First-principles data

HSE06 on r²SCAN+rVV10 geometries predicts that Zr in place of Al at the 180° domain wall on (11-20) in wurtzite AlN (the armchair inversion boundary, charge +1, one defect per 107 Å² of wall, wall moving held flat) (remark: not checked against measurements) has an Eb of the pristine domain wall (same wall area) of 2.017 eV.

RPBE predicts that a single Au adatom on Cu(111) (remark: the same calculation in r2SCAN+rVV10 missed its lab check on metal adatoms) has an adsorption energy relative to the free atom (negative = bound) of -2.457 eV.